DFT results

Compound  System  Functional  Remark  Result
a-InGaO (In:Ga = 3:1)  metal with a share of the trapped electrons at an O vacancy (charge 0)  LAK on r2SCAN geometries  such values missed their lab check, which had only other elements; a learned potential made the glass; most sites may ionize in a larger cell; some sites aren't minima in HSE06; some sites include a lasting rearrangement of the glass  size of the quadrupole coupling C_Q of ¹¹⁵In (mean over the 14 sites where it's bonded to 5 O) 200 MHz
amorphous 10:1:1 indium-gallium-zinc oxide  metal atom (of those within 4 Å) whose 1s level changes most at interstitial H (charge +1)  LAK on r2SCAN geometries  such values missed their lab check, which had only other elements; a learned potential made the glass; some sites aren't minima in HSE06; some sites include a lasting rearrangement of the glass  size of the quadrupole coupling C_Q of ¹¹⁵In (mean over 22 sites where that is In) 181 MHz; size of the quadrupole coupling C_Q of ¹¹⁵In (lowest of 22 sites where that is In) 57 MHz; size of the quadrupole coupling C_Q of ¹¹⁵In (highest of 22 sites where that is In) 285 MHz; scatter (1σ) of the size of the quadrupole coupling C_Q of ¹¹⁵In (over 22 sites where that is In) 66 MHz; size of the quadrupole coupling C_Q of ¹¹⁵In (mean over the 8 sites where it's bonded to 5 O) 201 MHz; size of the quadrupole coupling C_Q of ¹¹⁵In (mean over the 13 sites where it's bonded to 6 O) 166 MHz
amorphous 1:2:1 indium-gallium-zinc oxide  metal with a share of the trapped electrons at interstitial H (charge -1; with two electrons trapped on metals)  r²SCAN  such values missed their lab check, which had only other elements; a learned potential made the glass; some sites may ionize in a larger cell; most sites include a lasting rearrangement of the glass; most sites are probably less stable than at charge +1  size of the quadrupole coupling C_Q of ¹¹⁵In (mean over the 4 sites where it's bonded to 5 O) 324 MHz
amorphous 2:1:3 indium-gallium-zinc oxide  metal with a share of the trapped electrons at interstitial H (charge -1; with two electrons trapped on metals)  LAK on r2SCAN geometries  such values missed their lab check, which had only other elements; a learned potential made the glass; some sites may ionize in a larger cell; some sites aren't minima in HSE06; most sites include a lasting rearrangement of the glass; most sites are probably less stable than at charge +1  size of the quadrupole coupling C_Q of ¹¹⁵In (mean over 29 sites where that is In) 323 MHz; size of the quadrupole coupling C_Q of ¹¹⁵In (lowest of 29 sites where that is In) 145 MHz; size of the quadrupole coupling C_Q of ¹¹⁵In (highest of 29 sites where that is In) 550 MHz; scatter (1σ) of the size of the quadrupole coupling C_Q of ¹¹⁵In (over 29 sites where that is In) 103 MHz; size of the quadrupole coupling C_Q of ¹¹⁵In (mean over the 6 sites where it's bonded to 3 O) 298 MHz; size of the quadrupole coupling C_Q of ¹¹⁵In (mean over the 15 sites where it's bonded to 4 O) 318 MHz
amorphous 3:1:2 indium-gallium-zinc oxide  metal with a share of the trapped electrons at an O vacancy (charge 0)  HSE06 on r2SCAN geometries  such values missed their lab check, which had only other elements; a learned potential made the glass; some sites may ionize in a larger cell; some sites include a lasting rearrangement of the glass  size of the quadrupole coupling C_Q of ¹¹⁵In (mean over 31 sites where that is In) 247 MHz; size of the quadrupole coupling C_Q of ¹¹⁵In (lowest of 31 sites where that is In) 104 MHz; size of the quadrupole coupling C_Q of ¹¹⁵In (highest of 31 sites where that is In) 593 MHz; scatter (1σ) of the size of the quadrupole coupling C_Q of ¹¹⁵In (over 31 sites where that is In) 111 MHz; size of the quadrupole coupling C_Q of ¹¹⁵In (mean over the 6 sites where it's bonded to 3 O) 330 MHz; size of the quadrupole coupling C_Q of ¹¹⁵In (mean over the 14 sites where it's bonded to 4 O) 251 MHz
amorphous In-Ga-Zn oxide (In:Ga:Zn = 5:1:3)  nearest metal to an H on metal at an O vacancy holding two H (charge +2)  r²SCAN  such values missed their lab check, which had only other elements; a learned potential made the glass; some sites include a lasting rearrangement of the glass  size of the quadrupole coupling C_Q of ¹¹⁵In (mean over 5 sites where that is In) 235 MHz; size of the quadrupole coupling C_Q of ¹¹⁵In (lowest of 5 sites where that is In) 162 MHz; size of the quadrupole coupling C_Q of ¹¹⁵In (highest of 5 sites where that is In) 288 MHz; scatter (1σ) of the size of the quadrupole coupling C_Q of ¹¹⁵In (over 5 sites where that is In) 56 MHz
a-InZnO (In:Zn = 2:1)  metal with a share of the trapped electrons at interstitial H (charge -1; with two electrons trapped on metals)  LAK on r2SCAN geometries  such values missed their lab check, which had only other elements; a learned potential made the glass; most sites may ionize in a larger cell; some sites aren't minima in HSE06; most sites include a lasting rearrangement of the glass; most sites are probably less stable than at charge +1  size of the quadrupole coupling C_Q of ¹¹⁵In (mean over the 7 sites where it's bonded to 5 O) 171 MHz
amorphous In-Zn oxide (In:Zn = 1:3)  metal with a share of the trapped electrons at interstitial H (charge -1; with two electrons trapped on metals)  r²SCAN  such values missed their lab check, which had only other elements; a learned potential made the glass; most sites may ionize in a larger cell; most sites include a lasting rearrangement of the glass; most sites are probably less stable than at charge +1  size of the quadrupole coupling C_Q of ¹¹⁵In (mean over the 3 sites where it's bonded to 5 O) 137 MHz
amorphous In-Ga-Zn oxide (In:Ga:Zn = 4:2:3)  metal with a share of the trapped electrons at interstitial H (charge -1; with two electrons trapped on metals)  HSE06 on r2SCAN geometries  such values missed their lab check, which had only other elements; a learned potential made the glass; most sites may ionize in a larger cell; some sites include a lasting rearrangement of the glass; most sites are probably less stable than at charge +1  size of the quadrupole coupling C_Q of ¹¹⁵In (mean over 30 sites where that is In) 280 MHz; size of the quadrupole coupling C_Q of ¹¹⁵In (lowest of 30 sites where that is In) 82 MHz; size of the quadrupole coupling C_Q of ¹¹⁵In (highest of 30 sites where that is In) 444 MHz; scatter (1σ) of the size of the quadrupole coupling C_Q of ¹¹⁵In (over 30 sites where that is In) 99 MHz; size of the quadrupole coupling C_Q of ¹¹⁵In (mean over the 9 sites where it's bonded to 3 O) 346 MHz; size of the quadrupole coupling C_Q of ¹¹⁵In (mean over the 16 sites where it's bonded to 4 O) 284 MHz
amorphous 2:1:1 indium-gallium-zinc oxide  nearest metal to an H on metal at an O vacancy holding one H (charge +1)  LAK on r2SCAN geometries  such values missed their lab check, which had only other elements; a learned potential made the glass; some sites include a lasting rearrangement of the glass  size of the quadrupole coupling C_Q of ¹¹⁵In (mean over 9 sites where that is In) 244 MHz; size of the quadrupole coupling C_Q of ¹¹⁵In (lowest of 9 sites where that is In) 110 MHz; size of the quadrupole coupling C_Q of ¹¹⁵In (highest of 9 sites where that is In) 398 MHz; scatter (1σ) of the size of the quadrupole coupling C_Q of ¹¹⁵In (over 9 sites where that is In) 111 MHz; size of the quadrupole coupling C_Q of ¹¹⁵In (mean over the 6 sites where it's bonded to 4 O and 1 H) 277 MHz; size of the quadrupole coupling C_Q of ¹¹⁵In (mean over the 3 sites where it's bonded to 5 O and 1 H) 180 MHz
a-InGaZnO4 (cooling rate 3 K/ps)  metal with a share of the trapped electrons at an O vacancy holding one H (charge -1; with two electrons trapped on metals)  r²SCAN  such values missed their lab check, which had only other elements; a learned potential made the glass; some sites may ionize in a larger cell; some sites include a lasting rearrangement of the glass; most sites are probably less stable than at charge +1  size of the quadrupole coupling C_Q of ¹¹⁵In (mean over the 6 sites where it's bonded to 5 O) 197 MHz
a-InGaO (In:Ga = 2:1)  nearest metal to an H on metal at interstitial H (charge -1)  r²SCAN  such values missed their lab check, which had only other elements; a learned potential made the glass; some sites include a lasting rearrangement of the glass; most sites probably have a lower form  size of the quadrupole coupling C_Q of ¹¹⁵In (mean over the 3 sites where it's bonded to 6 O and 1 H) 275 MHz